With HSE, we obtain for Zr on In's site in In2S3 in R-3c (remark: further charges may be stable) a charge-state transition level (1+/0) referenced to the VBM of 1.39 eV and a charge-state transition level (1+/0) under the CBM of 0.00 eV.
With r²SCAN+rVV10, we obtain for the (210) surface of Ba6ZrS8 in Fm-3m (ending in Ba2S2 (out of Ba4S2) over S, from the bulk band edges) an IP of 4.97 eV.